Computed values

LAK on r2SCAN geometries run on amorphous In-Ga-Zn-O (In:Ga:Zn = 1:4:1), Ga atom (neighbours O at 1.85, 1.87, 1.88 and 1.95 Å; nearest metal Ga at 2.93 Å; 5.34 Å from the defect) at an O vacancy (charge +1; the missing O was bonded to 3 Ga; nearest metals Ga at 1.8 Å, Ga at 2.4 Å, Ga at 2.8 Å, Ga at 2.9 Å and Ga at 3.1 Å) (remark: not checked against measurements; a learned potential made the glass; the isotropic part lacks core polarization; this form is never the stable one in HSE06) finished: ⁶⁹Ga isotropic hyperfine coupling constant = 52.4 MHz, principal ⁶⁹Ga hyperfine coupling constant of smallest magnitude = 50.5 MHz, intermediate-magnitude ⁶⁹Ga A-tensor principal component = 50.7 MHz, principal ⁶⁹Ga HFCC (largest in magnitude) = 56.0 MHz
harmonic transition-state theory on rev-vdW-DF2 run on *SiFI3 → *SiFI2 + *I on TaSi2(10-12) (Si-terminated) (remark: this method missed its lab check on barriers; the surface itself rearranges) finished: log10(k_rev/s⁻¹) at 300 °C, per site at unit coverages = -3.0